First-principles data

We ran r2SCAN+rVV10 on the reaction Mg(C5H5)2(g) → MgC5H5* + C5H5* (dissociative adsorption; MgC5H5 goes to the N atom and C5H5 to the Ga atom) at two top atoms that surface each other across a trough (bare Ga and bare N) on adsorbate-free GaN(10-10) (1.32 nm² surface cell) and found that its bond distance of the new Mg-N bond in the product state is 2.05 Å and its bond distance of the new C-Ga bond in the product state is 2.26 Å.